We ran r2SCAN+rVV10 on the surface formed by adsorbing HF on bare rutile GeO₂(110) at an areal density of 8.4 nm⁻² (in-plane supercell area: 1.07 nm2) (remark: from a provisional projection; sensitive to the slab's thickness) and found that its mean ICOHP of the intact O–Ge back bonds before modification, for surface O bonded to 1 H of the added atoms is -7.64 eV and its final-state average ICOHP of the unbroken back bonds to Ge of surface O atoms having 1 added H neighbours is -5.45 eV.

When Ge(110), with one H on each top Ge atom, after adsorbing 2.2 HCl per nm² (1.36 nm² cell) is calculated with r2SCAN+rVV10 (remark: a rebuilt layer, which a real surface needn't reach; from a provisional projection), the pre-modification mean ICOHP of intact back bonds to Ge for lifted surface Ge coordinated by 1 added H is -5.32 eV and the average ICOHP per intact back bond to Ge on the modified surface (raised surface Ge coordinated by 1 added H) is -5.40 eV.